Simulation summary

[DFT (r2SCAN)] Ru in #225, under uniaxial compression along [111], all other stress components relaxed: Ru–Ru bond length (most elongated bond, 0% compressive strain) = 2.676 Å, Ru–Ru bond length (most elongated bond, 0.8% compressive strain) = 2.680 Å, Ru–Ru bond length (most elongated bond, 2% compressive strain) = 2.687 Å, Ru–Ru bond length (most elongated bond, 4% compressive strain) = 2.699 Å